Q: What does DD-r2SCAN give for the point defect Cr_B in cubic boron monoarsenide (spin state with total moment 3 μB for defect charge 0 and 4 μB for defect charge -1)?
A: The mass-weighted displacement ΔQ between charge states 0 and -1 is 2.40 amu^½ Å and the maximum atomic displacement between charge states 0 and -1 is 0.17 Å.